DFT results

amorphous SrTiO3, reaction Ti-O + H2 → Ti-H + H-O of one molecule with one Ti-O bond, at one 1.84 Å bond picked for a low product, with the attacked Ti bonded to 5 O, and the leaving O to 1 Ti and 4 Sr at angles of 89°, 95°, 105° and 159° to the bond, in the product / r2SCAN+rVV10 (remark: a learned potential made the glass; other bonds change too; reducing the cations instead may be far more favourable; the attacked bond doesn't fully break) / distance from the attacked Ti to the leaving O: 2.30 Å / distance from the attacked Ti to the molecule's attacking H: 1.97 Å / distance from the molecule's attacking H to the transferred H: 3.06 Å / distance from the leaving O to the transferred H: 0.97 Å